MACE-MPA-0 (machine-learned potential) gives ordered AgCa0.5Sr0.5Cl3 (R3) an average volume per atom of 28.0 Å3/atom. PET-OMAD-S (machine-learned potential) predicts that CaScS2 (P6_3/mmc) has an average volume per atom of 19.2 Å3/atom.